Simulation summary

| compound | symmetry | method | remark | mixing energy relative to InGaAs2 and AlGaAs2 in the R3m structure [meV per atom] |
|---|---|---|---|---|
| Al1 As4 Ga2 In1 | #6 | MS2 | doubtful: it includes the strain energy of another functional's geometry | 4.387 |